{"formula": "Au2TiNb2", "sg": "I4/mmm", "xc": "DFT (PBEsol)", "c33 [GPa]": 254.0, "c44 [GPa]": 68.83, "direction-averaged Drude plasma frequency [eV]": 4.146, "ħω_p,ab [eV]": 4.568, "c-axis unscreened plasma energy [eV]": 3.136, "mean ρ0 × λ over crystal directions [10⁻¹⁶ Ω m²]": 10.89}
{"formula": "ZnHgS2", "sg": "P3m1", "xc": "DFT (PBEsol)", "c33 [GPa]": 129.1, "c44 [GPa]": 19.28, "Voigt-Reuss-Hill Poisson ratio ν_VRH": 0.350, "longitudinal acoustic velocity (polycrystalline average) [km/s]": 3.931, "speed of sound (shear waves, polycrystal) [km/s]": 1.886, "elastic-constant Debye temperature TD [K]": 224.8}
{"formula": "W2V2Ge3Si5", "sg": "P4mm", "xc": "DFT (PBEsol)", "c33 [GPa]": 424.3, "c44 [GPa]": 193.8, "Voigt-Reuss-Hill Poisson ratio ν_VRH": 0.186, "longitudinal acoustic velocity (polycrystalline average) [km/s]": 6.841, "speed of sound (shear waves, polycrystal) [km/s]": 4.247, "elastic-constant Debye temperature TD [K]": 584.8}
{"formula": "NaTl2GaF6", "sg": "P-3m1", "xc": "DFT (PBEsol)", "c33 [GPa]": 44.08, "c44 [GPa]": 5.09, "Voigt-Reuss-Hill Poisson ratio ν_VRH": 0.229, "longitudinal acoustic velocity (polycrystalline average) [km/s]": 2.016, "speed of sound (shear waves, polycrystal) [km/s]": 1.194, "elastic-constant Debye temperature TD [K]": 149.4}
{"formula": "Ni2PdPtSi2", "sg": "P4mm", "xc": "DFT (PBEsol)", "c33 [GPa]": 387.7, "c44 [GPa]": 76.11, "Voigt-Reuss-Hill Poisson ratio ν_VRH": 0.348, "longitudinal acoustic velocity (polycrystalline average) [km/s]": 5.530, "speed of sound (shear waves, polycrystal) [km/s]": 2.669, "elastic-constant Debye temperature TD [K]": 385.2}
{"formula": "InZn2Ca", "sg": "P4/mmm", "xc": "DFT (PBEsol)", "c33 [GPa]": 73.04, "c44 [GPa]": 34.43, "direction-averaged Drude plasma frequency [eV]": 7.516, "ħω_p,ab [eV]": 6.980, "c-axis unscreened plasma energy [eV]": 8.486, "mean ρ0 × λ over crystal directions [10⁻¹⁶ Ω m²]": 8.354}
{"formula": "ZnTa4C2P", "sg": "P-6m2", "xc": "HSE06 hybrid DFT", "c33 [GPa]": 333.7, "c44 [GPa]": 161.4, "Voigt-Reuss-Hill Poisson ratio ν_VRH": 0.215, "longitudinal acoustic velocity (polycrystalline average) [km/s]": 5.628, "speed of sound (shear waves, polycrystal) [km/s]": 3.392, "elastic-constant Debye temperature TD [K]": 464.7}
{"formula": "Rb2SeBr4", "sg": "I4/mmm", "xc": "BLYP", "c33 [GPa]": 13.42, "c44 [GPa]": 2.73, "Voigt-Reuss-Hill Poisson ratio ν_VRH": 0.276, "longitudinal acoustic velocity (polycrystalline average) [km/s]": 1.973, "speed of sound (shear waves, polycrystal) [km/s]": 1.098, "elastic-constant Debye temperature TD [K]": 102.9}
{"formula": "LiSr2O2Br", "sg": "R-3m", "xc": "DFT (PBEsol)", "c33 [GPa]": 88.72, "c44 [GPa]": 12.44, "Voigt-Reuss-Hill Poisson ratio ν_VRH": 0.339, "longitudinal acoustic velocity (polycrystalline average) [km/s]": 4.482, "speed of sound (shear waves, polycrystal) [km/s]": 2.214, "elastic-constant Debye temperature TD [K]": 266.3}
{"formula": "α-B", "case": "pressure: 7.5 GPa", "xc": "DFT (PBEsol)", "c33 [GPa]": 656.4, "c44 [GPa]": 210.5, "Voigt-Reuss-Hill Poisson ratio ν_VRH": 0.160, "longitudinal acoustic velocity (polycrystalline average) [km/s]": 14.38, "speed of sound (shear waves, polycrystal) [km/s]": 9.152, "elastic-constant Debye temperature TD [K]": 1571, "lab value": "B (phase not stated) at ambient pressure: Poisson's ratio 0.21 (fiber), longitudinal speed of sound 14.2 km/s (ceramic, ultrasonic velocity), transverse speed of sound 9 km/s, Debye temperature 1250 K (approximate value)"}
{"formula": "HfNbSe2Te2", "sg": "P-3m1", "xc": "HSE06+D3(BJ)", "c33 [GPa]": 75.92, "c44 [GPa]": 33.47, "Voigt-Reuss-Hill Poisson ratio ν_VRH": 0.196}
{"formula": "HfZr2CN2", "sg": "I4mm", "xc": "DFT (PBEsol)", "c33 [GPa]": 552.5, "c44 [GPa]": 156.2, "direction-averaged Drude plasma frequency [eV]": 6.494, "ħω_p,ab [eV]": 7.187, "c-axis unscreened plasma energy [eV]": 4.819, "mean ρ0 × λ over crystal directions [10⁻¹⁶ Ω m²]": 10.38}
{"formula": "Ni2PtSi4", "sg": "R-3m", "xc": "HSEsol", "c33 [GPa]": 422.4, "c44 [GPa]": 93.06, "Voigt-Reuss-Hill Poisson ratio ν_VRH": 0.330, "longitudinal acoustic velocity (polycrystalline average) [km/s]": 6.219, "speed of sound (shear waves, polycrystal) [km/s]": 3.133, "elastic-constant Debye temperature TD [K]": 442.4}
{"formula": "AlNiCuHf", "sg": "P6_3mc", "xc": "DFT (PBEsol)", "c33 [GPa]": 281.7, "c44 [GPa]": 72.56, "Voigt-Reuss-Hill Poisson ratio ν_VRH": 0.284, "longitudinal acoustic velocity (polycrystalline average) [km/s]": 5.288, "speed of sound (shear waves, polycrystal) [km/s]": 2.904, "elastic-constant Debye temperature TD [K]": 396.1}
{"formula": "Cu6MoTi2", "sg": "P6/mmm", "xc": "DFT (PBEsol)", "c33 [GPa]": 331.5, "c44 [GPa]": 54.98, "Voigt-Reuss-Hill Poisson ratio ν_VRH": 0.295, "longitudinal acoustic velocity (polycrystalline average) [km/s]": 5.846, "speed of sound (shear waves, polycrystal) [km/s]": 3.150, "elastic-constant Debye temperature TD [K]": 449.3}
{"formula": "CaTiPt2Ge", "sg": "I-4m2", "xc": "HSE06 hybrid DFT", "c33 [GPa]": 196.8, "c44 [GPa]": 35.16, "Voigt-Reuss-Hill Poisson ratio ν_VRH": 0.406, "longitudinal acoustic velocity (polycrystalline average) [km/s]": 4.056, "speed of sound (shear waves, polycrystal) [km/s]": 1.615, "elastic-constant Debye temperature TD [K]": 204.3}
{"formula": "MoZrCN", "sg": "P-6", "xc": "DFT (PBEsol)", "c33 [GPa]": 512.7, "c44 [GPa]": 114.8, "Voigt-Reuss-Hill Poisson ratio ν_VRH": 0.314, "longitudinal acoustic velocity (polycrystalline average) [km/s]": 7.292, "speed of sound (shear waves, polycrystal) [km/s]": 3.796, "elastic-constant Debye temperature TD [K]": 554.1}
{"formula": "NbSrNO2", "sg": "P4mm", "xc": "DFT (PBEsol)", "c33 [GPa]": 85.14, "c44 [GPa]": 70.92, "Voigt-Reuss-Hill Poisson ratio ν_VRH": 0.262, "longitudinal acoustic velocity (polycrystalline average) [km/s]": 5.960, "speed of sound (shear waves, polycrystal) [km/s]": 3.386, "elastic-constant Debye temperature TD [K]": 470.0}
{"formula": "Zr2TiBa3O9", "sg": "P-3m1", "xc": "DFT (PBEsol)", "c33 [GPa]": 293.6, "c44 [GPa]": 107.3, "Voigt-Reuss-Hill Poisson ratio ν_VRH": 0.247, "longitudinal acoustic velocity (polycrystalline average) [km/s]": 6.955, "speed of sound (shear waves, polycrystal) [km/s]": 4.029, "elastic-constant Debye temperature TD [K]": 554.2}
{"formula": "Y2SiS", "sg": "P4/mmm", "xc": "HSE06 hybrid DFT", "c33 [GPa]": 209.4, "c44 [GPa]": 44.09, "Voigt-Reuss-Hill Poisson ratio ν_VRH": 0.227, "longitudinal acoustic velocity (polycrystalline average) [km/s]": 5.946, "speed of sound (shear waves, polycrystal) [km/s]": 3.532, "elastic-constant Debye temperature TD [K]": 409.6}
{"formula": "AgZn2InSe4", "sg": "I-42m", "xc": "DFT (PBEsol)", "c33 [GPa]": 77.73, "c44 [GPa]": 28.43, "Voigt-Reuss-Hill Poisson ratio ν_VRH": 0.346, "longitudinal acoustic velocity (polycrystalline average) [km/s]": 3.923, "speed of sound (shear waves, polycrystal) [km/s]": 1.905, "elastic-constant Debye temperature TD [K]": 218.8}
{"formula": "Ni2Ti2GeSi", "sg": "P4mm", "xc": "DFT (PBEsol)", "c33 [GPa]": 333.5, "c44 [GPa]": 80.97, "direction-averaged Drude plasma frequency [eV]": 2.119, "ħω_p,ab [eV]": 2.126, "c-axis unscreened plasma energy [eV]": 2.106, "mean ρ0 × λ over crystal directions [10⁻¹⁶ Ω m²]": 27.25}
{"formula": "In3Ta", "sg": "I4/mmm", "xc": "HSE06 hybrid DFT", "c33 [GPa]": 197.5, "c44 [GPa]": 51.14, "Voigt-Reuss-Hill Poisson ratio ν_VRH": 0.270, "longitudinal acoustic velocity (polycrystalline average) [km/s]": 4.189, "speed of sound (shear waves, polycrystal) [km/s]": 2.351, "elastic-constant Debye temperature TD [K]": 284.0}
{"formula": "Ti2Mo2S5Te3", "sg": "P3m1", "xc": "HSE06+D3(BJ)", "c33 [GPa]": 79.79, "c44 [GPa]": 19.39, "Voigt-Reuss-Hill Poisson ratio ν_VRH": 0.296}
{"formula": "Ti3Nb3Au2", "sg": "R32", "xc": "DFT (PBEsol)", "c33 [GPa]": 267.6, "c44 [GPa]": 100.2, "Voigt-Reuss-Hill Poisson ratio ν_VRH": 0.295, "longitudinal acoustic velocity (polycrystalline average) [km/s]": 5.377, "speed of sound (shear waves, polycrystal) [km/s]": 2.901, "elastic-constant Debye temperature TD [K]": 377.5}
{"formula": "Ga2Al3CoSc3", "sg": "P-62m", "xc": "DFT (PBEsol)", "c33 [GPa]": 174.5, "c44 [GPa]": 98.51, "Voigt-Reuss-Hill Poisson ratio ν_VRH": 0.208, "longitudinal acoustic velocity (polycrystalline average) [km/s]": 6.692, "speed of sound (shear waves, polycrystal) [km/s]": 4.062, "elastic-constant Debye temperature TD [K]": 523.0}
{"formula": "YLiSSe", "sg": "R3m", "xc": "DFT (PBEsol)", "c33 [GPa]": 71.71, "c44 [GPa]": 22.14, "Voigt-Reuss-Hill Poisson ratio ν_VRH": 0.249, "longitudinal acoustic velocity (polycrystalline average) [km/s]": 4.612, "speed of sound (shear waves, polycrystal) [km/s]": 2.666, "elastic-constant Debye temperature TD [K]": 320.0}
{"formula": "BaMg2As2", "sg": "I4/mmm", "xc": "DFT (PBEsol)", "c33 [GPa]": 68.37, "c44 [GPa]": 14.40, "Voigt-Reuss-Hill Poisson ratio ν_VRH": 0.273, "longitudinal acoustic velocity (polycrystalline average) [km/s]": 4.139, "speed of sound (shear waves, polycrystal) [km/s]": 2.312, "elastic-constant Debye temperature TD [K]": 261.8}
{"formula": "W2ScSi2", "sg": "P4/mbm", "xc": "DFT (PBEsol)", "c33 [GPa]": 322.2, "c44 [GPa]": 123.4, "Voigt-Reuss-Hill Poisson ratio ν_VRH": 0.286, "longitudinal acoustic velocity (polycrystalline average) [km/s]": 5.597, "speed of sound (shear waves, polycrystal) [km/s]": 3.065, "elastic-constant Debye temperature TD [K]": 411.6}
{"formula": "Rh6LiSi4", "sg": "P-6m2", "xc": "DFT (PBEsol)", "c33 [GPa]": 272.4, "c44 [GPa]": 106.2, "Voigt-Reuss-Hill Poisson ratio ν_VRH": 0.327, "longitudinal acoustic velocity (polycrystalline average) [km/s]": 6.241, "speed of sound (shear waves, polycrystal) [km/s]": 3.167, "elastic-constant Debye temperature TD [K]": 440.3}
{"formula": "Na2LiSbS4", "sg": "P-42m", "xc": "DFT (PBEsol)", "c33 [GPa]": 19.65, "c44 [GPa]": 2.44, "Voigt-Reuss-Hill Poisson ratio ν_VRH": 0.288, "longitudinal acoustic velocity (polycrystalline average) [km/s]": 2.845, "speed of sound (shear waves, polycrystal) [km/s]": 1.552, "elastic-constant Debye temperature TD [K]": 155.4}
{"formula": "ZnNb2", "sg": "I4/mcm", "xc": "DFT (PBEsol)", "c33 [GPa]": 266.7, "c44 [GPa]": 119.8, "direction-averaged Drude plasma frequency [eV]": 3.928, "ħω_p,ab [eV]": 3.504, "c-axis unscreened plasma energy [eV]": 4.661, "mean ρ0 × λ over crystal directions [10⁻¹⁶ Ω m²]": 11.70}